DFT results

DFT-HSE06 predicts that a Hf_Zr center (site 1 of 2) in monoclinic Zr3N2 (C2/m, No. 12) (1/21 substitution) has a substitutional energy of 0.20 eV.
DFT-r2SCAN predicts that a Sb_Pt center in pyrite-type PtN2 (1/16 substitution) (remark: doubtful) has a substitutional energy of 2.47 eV.
r2SCAN-L predicts that a Cd_Au center in orthorhombic Y2Au (Pnma, No. 62) (1/8 substitution) (remark: doubtful: it includes the strain energy of another functional's geometry) has a substitutional energy of 1.32 eV.
rVV10 gives Cd substituting for Ta (site 3 of 3) in TaSe2 (P-6m2) (1 in 12) a substitutional energy of 2.70 eV.
DFT-r2SCAN predicts that a Si_Al center in cubic RuCu3Al8 (Pm-3m, No. 221) (1/32 substitution) has a substitutional energy of 0.16 eV.
DFT-r2SCAN gives a Sb_As center in tetragonal BaCuAs (I4_1md, No. 109) (1/10 substitution) a substitutional energy of 0.34 eV.
BEEF-vdW gives a Sn_As center (site 1 of 4) in trigonal In5GaAs4Sb2 (P3m1, No. 156) (1/12 substitution) (remark: doubtful: it includes the strain energy of another functional's geometry) a substitutional energy of 1.13 eV.
DFT-r2SCAN predicts that a Nb_V center in zircon-type ScVO4 (I4_1/amd, No. 141) (1/6 substitution) (remark: doubtful) has a substitutional energy of -0.15 eV.